Calculations on Ca$_2$InAlSe$_5$ (Cmc2$_1$) with r2SCAN+rVV10 yield a Ca root mean square displacement (1D RMSD) at 0 K of 0.059 angstrom, an In root mean square displacement (1D RMSD) at 0 K of 0.042 angstrom, an Al root mean square displacement (1D RMSD) at 0 K of 0.052 angstrom and a Se root mean square displacement (1D RMSD) at 0 K of 0.045 angstrom.
With DFT (r2SCAN), we obtain for Cu$_2$Al$_2$TeSe$_3$ (C2) a Cu root mean square displacement (1D RMSD) at 0 K of 0.054 angstrom, an Al root mean square displacement (1D RMSD) at 0 K of 0.052 angstrom, a Te root mean square displacement (1D RMSD) at 0 K of 0.038 angstrom and a Se root mean square displacement (1D RMSD) at 0 K of 0.042 angstrom.
With r2SCAN+rVV10, we obtain for AgZnTe$_2$ (I$\bar{4}$2d) an Ag root mean square displacement (1D RMSD) at 0 K of 0.050 angstrom, a Zn root mean square displacement (1D RMSD) at 0 K of 0.054 angstrom and a Te root mean square displacement (1D RMSD) at 0 K of 0.045 angstrom.
Calculations on Sr(VO)2(PO4)2 (Fdd2) with r2SCAN+U yield a Sr root mean square displacement (1D RMSD) at 0 K of 0.041 angstrom, a V root mean square displacement (1D RMSD) at 0 K of 0.038 angstrom, a P root mean square displacement (1D RMSD) at 0 K of 0.038 angstrom and an O root mean square displacement (1D RMSD) at 0 K of 0.056 angstrom.
With r2SCAN+U, we obtain for DyCrO4 (I4122) a Dy root mean square displacement (1D RMSD) at 0 K of 0.031 angstrom, a Cr root mean square displacement (1D RMSD) at 0 K of 0.036 angstrom and an O root mean square displacement (1D RMSD) at 0 K of 0.060 angstrom.
Calculations on Mn2NbO3(PO4) (Cm) with r2SCAN+U yield a Mn root mean square displacement (1D RMSD) at 0 K of 0.046 angstrom, a Nb root mean square displacement (1D RMSD) at 0 K of 0.033 angstrom, a P root mean square displacement (1D RMSD) at 0 K of 0.041 angstrom and an O root mean square displacement (1D RMSD) at 0 K of 0.060 angstrom.
Calculations on ZnGa$_2$Se$_3$S (P1) with DFT (r2SCAN) yield a Zn root mean square displacement (1D RMSD) at 0 K of 0.048 angstrom, a Ga root mean square displacement (1D RMSD) at 0 K of 0.044 angstrom, a Se root mean square displacement (1D RMSD) at 0 K of 0.043 angstrom and a S root mean square displacement (1D RMSD) at 0 K of 0.052 angstrom.
Calculations on ferroelectric RDP (RbH$_2$PO$_4$) with DFT (r2SCAN) yield a Rb root mean square displacement (1D RMSD) at 0 K of 0.053 angstrom, a H root mean square displacement (1D RMSD) at 0 K of 0.123 angstrom, a P root mean square displacement (1D RMSD) at 0 K of 0.049 angstrom and an O root mean square displacement (1D RMSD) at 0 K of 0.067 angstrom.